Computed values

transition-state theory on r²SCAN+rVV10 predicts that one Xe atom in low-density amorphous form of SiO2 (remark: not checked against measurements; the glass is a bond-switching model; may hold only below about 10^4 Pa; uncertain by an order of magnitude or more; a real film may be far more permeable; in some cells the top is approximate, as no saddle converged) has a log10 of the permeability in mol/(m s Pa) (dilute gas, 25 °C, median over 5 cells) of -21.3.